| formula | case | functional | remark | quadrupole coupling C_Q of ¹⁷O [MHz] |
|---|---|---|---|---|
| amorphous InGaZnO4 | O atom (bonded to 3 In and 1 Zn at 1.94 to 2.20 Å), defect-free, quenched sample 5 | HSE06 on r2SCAN geometries | such values missed their lab check; a learned potential made the glass | -2.03 |